LiOH in P4/nmm / r2SCAN+D4 / ρ 1.54 g cm⁻³ / ΔE vs. competing phases 5 meV/atom; vs experiment: density = 1.5 g/cm³ (298 K)